Calculated properties

r²SCAN run on wurtzite AlN with La on 16.7% of the cation sites, (0001) film at +1% biaxial strain, one quasi-random Al40La8N48 cell (remark: not checked against measurements) finished: lattice constant a = 3.283 Å, lattice constant c = 5.165 Å
r2SCAN+rVV10 run on Ga-doped polar orthorhombic ZrO2 (Pca2₁) with Ga on 6.25% of cation sites and charge-compensating vacancies on 1.56% of O sites, (001) film at -1% biaxial strain, one quasi-random Zr30Ga2O63 cell (remark: not checked against measurements) finished: lattice constant a = 5.208 Å, lattice constant b = 5.000 Å, lattice constant c = 5.109 Å